Within r2SCAN meta-GGA, a Zn atom (neighbours O at 2.01, 2.04, 2.10 and 2.10 Å; H at 1.84 and 2.00 Å; nearest metal In at 2.97 Å; 1.84 Å from the defect) at an O vacancy holding two H (charge 0; as two H on metals; the missing O was bonded to 2 In, 1 Ga and 1 Zn; nearest metals Zn at 2.0 Å, Ga at 2.4 Å, In at 2.5 Å, In at 2.5 Å and Ga at 3.3 Å) in InGaZnO4 (amorphous, low density, 4.75 g/cm³) (remark: such values missed their lab check; a learned potential made the glass; the sign means little, as η is near 1) is found to have a quadrupole coupling C_Q of ⁶⁷Zn of 8.5 MHz and a field-gradient asymmetry η of 0.95.

Within DFT (PBEsol), substitutional cobalt on the carbon site (Co_C) in 4H-SiC (4H structure, cobalt shifted off the quasicubic carbon site to an interstitial-like position next to the vacancy, charge state +1) (remark: from a small supercell, whose images affect the defect strongly; rough, as a distortion around the defect is nearly unstable) is found to have an on-site force constant of Co (softest direction) of 9.4 eV/Å², an on-site force constant of Co (intermediate direction) of 21.6 eV/Å² and an on-site force constant of Co (stiffest direction) of 22.0 eV/Å².

the bond scission of adsorbed CH3C(CH2)(CH3)N that gives CH3C(CH2)CH3* and N* on tungsten (110) was studied in r²SCAN+rVV10//rev-vdW-DF2 (remark: not checked against measurements), where its reaction energy (each species adsorbed separately) equals -0.59 eV.

Within RPBE//rev-vdW-DF2, Mo(CH3C(CH2)(CH3)N)((CH3)3CN)(N(CH3)2)2 adsorbed on Mo/N-terminated β-Mo2N(001) (remark: the same calculation in rev-vdW-DF2 missed its lab check) is found to have a formation energy (against Mo(s), CH4(g), NH3(g) and H2(g)) of 12.43 eV.

the gas-phase reaction CH3NHCH2CH2N(CH3)CH3 → CH3N(CH2)CH3 + CH3NHCH2 was studied in a collision-limit estimate on ωB97M(2)//PBE0-D3(BJ) with Lindemann falloff (remark: not checked against measurements), where its log10 of an upper bound on the rate constant in s⁻¹ (300 °C, in 100 Pa of N2) equals -7.1.

the 16-cation-layer free-standing (110) slab of NaCl-type ZnO (Fm-3m) (before adsorption) was studied in r²SCAN+rVV10 (remark: not checked against measurements), where its mean cation Bader charge in cation layer 7 (counted from the surface, mean of both faces) equals 1.32 e and its mean cation Bader charge in cation layer 8 (counted from the surface, mean of both faces) equals 1.32 e.

A Mo atom (in ClMoO2; bonded to 2 O and Cl, and to 2 O of the surface) of the adsorbed product of the step O-H* + MoO2Cl2 → O-MoO2Cl* + HCl on Ge(100)-(2×1), with one OH and one H on each dimer, and every OH on the same side of the row (coverage 0.78 per nm²) was studied in HSE06 ΔSCF on r²SCAN+rVV10 geometries (remark: its lab check passed, but had no case like this; its calibration, in a metal, may not carry over; the product may have lower forms; less sure, as electrons probably drifted into a level that the hole pulls down; functionals disagree widely; less sure for a transition metal in a compound), where its core-level Mo 3d5/2 binding energy (from the vacuum level of the adsorbate-free surface, calibrated to one measured line) equals 237.27 eV.

Within HSE06 ΔSCF on r²SCAN+rVV10 geometries, a C atom (bonded to 2 H, C and Al; C-C 1.54 Å, C-Al 2.01 Å) of intact adsorbed AlEt3 on hydroxylated m-HfO2(-111) with terminal and bridging OH coverages of 2.3 and 2.3 nm⁻² (coverage = 0.76/nm2) (remark: its lab check passed, but had no case like this; a bond of the surface opens) is found to have a core-level C 1s binding energy (from the vacuum level of the adsorbate-free surface, calibrated to one measured line) of 288.18 eV.

CF2 adsorbed on Si(100)-(2×1), with one OH and one H on each dimer, and every OH on the same side of the row (coverage 0.85 per nm², intact) was studied in RPBE-D3//r²SCAN+rVV10 (remark: not checked against measurements; at best metastable, as a reacted form is lower in r2SCAN+rVV10), where its adsorption energy (negative if bound) equals -0.32 eV.

An In atom (with a share of the trapped electrons; neighbours O at 2.27, 2.33 and 2.35 Å; nearest metal Zn at 3.32 Å; 1.66 Å from the defect) at an O vacancy (charge 0; the missing O was bonded to 2 In and 1 Ga; nearest metals In at 1.7 Å, In at 2.3 Å, Ga at 2.4 Å, Ga at 3.1 Å and Zn at 3.5 Å) in In-Ga-Zn oxide (amorphous, 3:1:2 metal atomic ratio) was studied in r2SCAN meta-GGA (remark: not checked against measurements; a learned potential made the glass; it may ionize in a larger cell; with the core hole its sign may differ), where its initial-state In 1s binding-energy shift (relative to its element's mean in the defect-free film) equals 0.27 eV and its initial-state In 1s binding-energy shift (relative to the same atom without the defect) equals 0.13 eV.

Within r²SCAN on r²SCAN+rVV10 geometries, an O atom (bonded to C and Si, and to Ru of the surface) of intact adsorbed SiMe3(OMe) on bare Ru(0001) (coverage 0.99 per nm²) is found to have a Bader charge of O (ground state) of -1.35 e, a Bader charge of O (with the core hole, counting its charge) of -0.82 e and an adsorbate's gain of Bader electrons with the core hole (which overstates the charge transfer) of 0.37.

electron-impact cracking of SiFBrI2 gas to SiFBrI⁺ + I + 2e⁻ was studied in B2GP-PLYP-D3(BJ)//ωB97X-D3(BJ) (remark: not checked against measurements), where its thermochemical threshold energy at 0 K equals 10.71 eV.